Simulation summary

* amorphous InGaZnO4 (cooled at 270 K/ps), In atom (neighbours O at 2.06, 2.09, 2.13, 2.15 and 2.25 Å; nearest metal Ga at 3.01 Å), defect-free, quenched sample 5: LAK ΔSCF on r²SCAN geometries (remark: not checked against measurements; a learned potential made the glass) In 3d binding energy relative to the average for indium in the defect-free film 0.08 eV